Calculated properties

crystal  space group  system  functional  remark  result
Ir2CoZn  -  slab model of the (110) surface, about 8 Å thick, with Ru for the outermost Co  DFT-HSE06  -  computed E_gap 0.0 eV
Ti3IrCo2  P-3m1  (10-10) surface, 11.0 Å film  DFT-PBEsol  -  density of states within about 0.2 eV of the Fermi energy 0.844 states/eV per atom; spin polarization near the Fermi level 16.09 %; maximum local spin moment 1.056 Bohr magnetons
alpha-NiMoO4  -  niobium atom occupying a molybdenum lattice site (site 1 of 2), 1 in 4  DFT-HSE06  doubtful: it includes the strain energy of another functional's geometry  substitutional energy -0.2 eV
Rh4PtAl5  P4/mmm, no. 123  neutral vacancy on the rhodium sublattice (site 1 of 2), 40-atom cell  DFT-HSE06  -  density of states within about 0.4 eV of the Fermi energy 0.239 states/eV per atom